DFT results

SCAN run on Rb2Hg7 [P-3m1] finished: electronic density of states near the Fermi level (within about 0.4 eV) = 0.339 states/eV per atom
r²SCAN run on CoIr2 [C2/c], (001) surface plane, 4.3 Å thick film (remark: doubtful) finished: largest on-site spin moment = 2.078 μ_B